Simulation summary

When the band of the symmetric C-H stretch of CH3 bonded to C (one mode per cell) at the reacting site after the step Si-H* + Hf(NEtMe)4 → Si-NEtMe* + HfH(NEtMe)3 on 2×1-reconstructed (100) face of silicon with one hydrogen atom chemisorbed on every dimer atom (in-plane cell area of 1.2 nm²) is calculated with PBEsol (remark: not checked against measurements; the product may have lower forms), the out-of-plane IR intensity per cell is 5.7 km/mol. We ran r2SCAN on Hf0.5Zr0.5O2 in the tetragonal P42/nmc structure with Y replacing 6.25% of the cations, charge-balanced by vacancies on 1.56% of the O sites (on a (001) polar-phase template at +1% epitaxial strain, in its own energetically favored orientation, one Hf15Zr15Y2O63 quasirandom configuration) (remark: not checked against measurements; the tetragonal cell is distorted, and is tetragonal only on average) and found that its average ion-clamped dielectric constant ε∞ is 4.76. When WCl5 adsorbed on a full inhibitor layer of acetylacetone (enol) (bound by Hacac + NH2* → C5H7O2* + NH3; 3.4 per nm²), less one molecule per cell, on a-Si3N4 slab terminated by NH2 (4.3 nm⁻²) and NH (4.3 nm⁻²) (A = 1.16 nm² per cell) is calculated with rev-vdW-DF2//r2SCAN+rVV10 (remark: not checked against measurements; one patch of a glass that a learned potential made; the slab has a lower form), the molecular ΔE_ads (negative for binding) is -1.63 eV. We ran optB88-vdW//rev-vdW-DF2 on the reaction CH3C(CH)CH3* → CH3C(C)CH3* + H* on Ru(0001) (remark: the same calculation in rev-vdW-DF2 missed its lab check) and found that its activation barrier relative to the adsorbed reactant is 0.12 eV. When the etch step (*CH2)(*O)2SiF + HF(g) + HF(g) → (*CH2)(*O)SiF2 + *OH + HF(g) (HF breaking the Si-O back bond, with a second HF as the proton's relay; CH2 in place of one of the site's O neighbours) on α-cristobalite SiO2(101) surface with 4.9 single silanols/nm² (simulation cell of 1.63 nm²) is calculated with rev-vdW-DF2//r2SCAN+rVV10 (remark: not checked against measurements; a better way to the gas may need less), the desorption energy of the gas-phase product is 0.51 eV. When one Ni atom on free-standing monolayer 1H-MoTe2 with one Te vacancy in the upper face (where it lands from above) is calculated with r2SCAN+rVV10 (remark: this method missed its lab check), the height relative to the layer mid-plane (negative below) is 1.45 Å. When C6H6 adlayer on Al-terminated Al3Ti(110) (in-plane cell area 1.4 nm²) is calculated with optB88-vdW//rev-vdW-DF2 (remark: not checked against measurements), the average chemisorption or physisorption energy per adsorbate at 0.7 per nm², negative if bound is -0.59 eV, the average chemisorption or physisorption energy per adsorbate at 1.4 per nm², negative if bound is -0.60 eV and the average chemisorption or physisorption energy per adsorbate at 2.1 per nm², negative if bound is -0.61 eV. We ran optB88-vdW//rev-vdW-DF2 on Sc3P (Pnma) (remark: not checked against measurements) and found that its ΔGf at T = 200 °C (harmonic, reference states: solid Sc, black P) is -0.840 eV atom⁻¹, its ΔGf at T = 300 °C (harmonic, reference states: solid Sc, black P) is -0.838 eV atom⁻¹ and its ΔGf at T = 400 °C (harmonic, reference states: solid Sc, black P) is -0.836 eV atom⁻¹. When near-interface trivalent silicon (two N back bonds, one O back bond), Si4O5N2 on Si(001) (1.9 Å into the amorphous Si4O5N2 from interface 1, total charge 0, reaction: Si• + HF → Si-F + H) is calculated with r2SCAN (remark: one path at one site in one model; the bonds that change differ from those named; the released atom ends up bonded, not free; may include a change elsewhere in the stack; only H's modes are counted; not checked against measurements), the ZPE correction to the forward barrier (H) is -0.168 eV, the ΔE_ZPE‡ (forward, D) is -0.119 eV, the zero-point correction to the reverse barrier with hydrogen is -0.077 eV, the ZPVE correction to the reverse reaction barrier with D is -0.055 eV, the zero-point vibrational energy (ZPVE) correction to the energy of reaction, with H is -0.090 eV and the ΔE_ZPE (reaction, D) is -0.064 eV. We ran r2SCAN+rVV10//rev-vdW-DF2 on SiI2N(CH3)2/t-MoSi2(112) (Si-terminated) (remark: the same calculation in rev-vdW-DF2 missed its lab check) and found that its formation energy relative to CH4(g), NH3(g), SiH4(g), HI(g) and H2(g) is -1.84 eV. We ran scalar-relativistic r2SCAN on the isolated neutral Fe–Co diatomic system (lowest state identified, negative values mean the cobalt end is negative) and found that its electric dipole moment μ(r = 1.2 Å) is -0.05 D, its electric dipole moment μ(r = 1.3 Å) is -0.67 D, its electric dipole moment μ(r = 1.4 Å) is -0.26 D, its electric dipole moment μ(r = 1.5 Å) is -0.26 D, its electric dipole moment μ(r = 1.6 Å) is -0.23 D and its electric dipole moment μ(r = 1.8 Å) is -0.29 D. We ran r2SCAN on an O atom (bonded to 2 Ga and 1 Zn; 2.57 Å from the defect) at an O vacancy (charge +2; the missing O was bonded to 2 Ga and 1 Zn; nearest metals Zn at 2.2 Å, Ga at 2.3 Å, Ga at 2.6 Å, Zn at 3.3 Å and Zn at 3.5 Å) in amorphous indium gallium zinc oxide with an atomic ratio of In:Ga:Zn = 1:2:1 (remark: such values missed their lab check; a learned potential made the glass) and found that its NQCC C_Q for ¹⁷O is 5.96 MHz and its quadrupole asymmetry parameter η is 0.53.